| formula | space group | method | elastic shear modulus [GPa] | modulus of elasticity in tension [GPa] |
|---|---|---|---|---|
| Hf2TlC | P63/mmc | r2SCAN | 93 | 228 |